At the LDA on r²SCAN geometries level, slip by 1/2[1-10] on the (111) plane in SiC (carborundum) in F-43m (shuffle-set slip, ε_zz = +3% (z along the slip-plane normal), with the work term for the corresponding constant stress) (remark: not checked against measurements) shows a unstable stacking fault energy (relaxed only along the normal) of 3664 mJ/m².